First-principles data

| Compound | Symmetry | System | Method | Remark | Result |
|---|---|---|---|---|---|
| monoclinic Ba3In2As2P2 | Cm | - | GW (G₀W₀@r2SCAN) | - | calculated band gap 0.69 eV |
| monoclinic C4H3BrN2 | P2_1/c | - | rVV10 | without LO-TO splitting | highest phonon wavenumber at q = 0 (without LO–TO splitting) 3085 cm^-1 |
| trigonal Yb2O2S | P-3m1 | pressurized to 12 GPa | SG4 | 4f levels left out | calculated band gap 3.14 eV |
| Li2MnSiSe4 | I-4 | - | PBEsol+DMFT | - | largest long-lived d-shell local moment in the paramagnetic state 4.800 Bohr magnetons; largest instantaneous d-shell moment m_inst 4.821 Bohr magnetons |